Computed values

Calculations on a (001)-oriented surface of ZnO (Pnma) (7.8-Å-thick slab) with GGA-PBEsol yield a computed electronic band gap of 1.30 eV. Measurements on bulk ZnO (P63mc) find a band gap of 3.2 eV (bulk).
Calculations on a substitutional Sb impurity at the As site (4-fold site) in Ca2Ni4PAs3 (C222) (1 out of 9) with HSE06 yield a mean density of states in a window of roughly ±0.4 eV centred on E_F of 0.415 states/eV per atom.
With r²SCAN, we obtain for a neutral Si vacancy (10-fold site) in HfTi3C2Si2 (Pm) (32-atom cell) a mean density of states in a window of roughly ±0.4 eV centred on E_F of 0.430 states/eV per atom.
Calculations on Ge4Sn2SeTe5 (Cm) with r²SCAN (remark: doubtful) yield an average electron effective mass of 0.22 mₑ.
Calculations on the (110) surface of Nb2Ru3Al (P4/mmm) (4.4 Å film) with r²SCAN yield a work function Φ of 4.57 eV.
With LDA, we obtain for a (001)-oriented surface of Ca2MgS3 (Immm) (11.6-Å-thick slab) an electron affinity χ of 2.18 eV.
Calculations on Zr4Ru (P-1) with BEEF-vdW yield an atomic volume of 20.9 Å³ per atom.
Calculations on Sn substituting for P in Sr2P2O7 (C2/m) (16.7% Sn) with r²SCAN yield a lattice parameter along the a axis of 7.092 Å, a unit-cell edge length b of 9.909 Å, a c lattice constant of 4.795 Å, an average nearest-neighbor distance at the 4-coordinate dopant site of 1.959 Å and a relative change in volume per atom of 2.348 %.
With LDA, we obtain for a neutral Si monovacancy (site 1 of 3) in TiSi5C6 (R3) (48 atoms per supercell, pure elements as reference) (remark: doubtful: it includes the strain energy of another functional's geometry) an E_form of 8.22 eV.
With MS1, we obtain for a (001)-oriented surface of Y3Cu4Si2 (C2/m) (7.7-Å-thick slab) a mean density of states in a window of roughly ±0.2 eV centred on E_F of 0.475 states/eV per atom.
Calculations on a neutral Li interstitial in Ga6N3P2As (Pm) (24 atoms per supercell, pure elements as reference) with HSE06 (remark: doubtful: it includes the strain energy of another functional's geometry) yield an E_form of 0.64 eV.
With HSE06, we obtain for a neutral Br monovacancy in Cs2PoBr6 (Fm-3m) (36 atoms per supercell) a computed E_gap (HOMO-LUMO) of 1.418 eV, a cell spin magnetic moment of 1 Bohr magnetons and a maximum atom-resolved spin moment of 0.371 Bohr magnetons.
With GGA-PBEsol, we obtain for a substitutional Ge impurity at the Si site in Pt2ZnSi2 (C2/m) (25% Ge doping) a mean density of states in a window of roughly ±0.4 eV centred on E_F of 0.276 states/eV per atom.
Calculations on La substituting for Y in Mg3Y3RhCuZn (P3) (1 in 9) with r²SCAN yield a mean density of states in a window of roughly ±0.4 eV centred on E_F of 0.736 states/eV per atom.
Calculations on Cd3ZnSTe3 (R3m) with GGA-PBEsol yield a computed widest gap in the density of states around E_F of 0.259 eV and a computed E_gap (HOMO-LUMO) of 0.259 eV.
Calculations on a substitutional Cl impurity at the O site (next to 1 Ta) in Ta2VO6 (C2/m) (1 out of 24) with GGA-PBEsol yield a maximum atom-resolved spin moment of 2.090 Bohr magnetons.
Calculations on a substitutional Zn impurity at the Al site in TaRuCoAl (F-43m) (1 out of 8) with r²SCAN yield a substitutional energy of 1.13 eV.
With HSE06+D3(BJ), we obtain for a 2D sheet of Hf2Zr2S7Se (Cm) (2-layer stack) a computed direct gap E_g,dir of 1.717 eV.
With r²SCAN, we obtain for neutral antisite Al on the Sc sublattice in Sc3AlO (Pm-3m) (40 atoms per supercell, pure elements as reference) an E_form of 1.98 eV.
Calculations on the (010) surface of Y2Cu2O5 (C2/m) (7.8 Å film) with r²SCAN yield an electron affinity χ of 4.26 eV.
Calculations on a (100)-oriented surface of Pd3Au2AgSn6 (C2/m) (19.8-Å-thick slab) with r²SCAN yield a γ_surf of 0.94 J m-2.
Calculations on a neutral Pd vacancy (site 1 of 5) in MnPd14Ag (P4/mmm) (32-atom cell, from the pure elements) with MS-PBEl (remark: doubtful: it includes the strain energy of another functional's geometry) yield an E_form of 1.44 eV.
With HSE06, we obtain for MgGaSnN3 (Cc) a computed widest gap in the density of states around E_F of 2.472 eV and a computed E_gap (HOMO-LUMO) of 2.472 eV.
With r²SCAN, we obtain for Ga substituting for Si (next to 5 Ir and 4 Ta) in TaIrSi (P21/m) (1 in 12) a mean density of states in a window of roughly ±0.4 eV centred on E_F of 0.370 states/eV per atom.
Calculations on Mo3WO8F8 (Imm2) with r2SCAN+rVV10 yield an atomic volume of 12.4 Å³ per atom.
With SOGGA11, we obtain for Sc2AsSb (C2/m) an atomic volume of 23.6 Å³ per atom.
Calculations on a neutral Si monovacancy (site 6 of 7) in TaSi7C8 (Cm) (32 atoms per supercell, pure elements as reference) with PET-OMAD-S (machine-learned potential) yield an E_form of 6.42 eV.
With HSE12, we obtain for a 2D sheet of PbClI (P3m1) (1L) (remark: doubtful) an ionisation energy of 7.51 eV.
Calculations on Hf2IrNi3Si4 (P-4m2) with optB88-vdW yield a mean density of states in a window of roughly ±0.4 eV centred on E_F of 0.352 states/eV per atom.
With HLE16, we obtain for a substitutional W impurity at the vanadium site (4-fold site) in MgV4O10 (P-1) (1 out of 8) a cell spin magnetic moment of 5.001 Bohr magnetons and a maximum atom-resolved spin moment of 1.803 Bohr magnetons.
Calculations on YNiZnSi2 (I-4m2) with r2SCAN-L (remark: doubtful: it includes the strain energy of another functional's geometry) yield an enthalpy of formation of -0.62 eV per atom.
With GGA-PBEsol, we obtain for a (100)-oriented surface of SrCuTaS4 (P21/m) (11.1-Å-thick slab) an ionisation energy of 5.24 eV.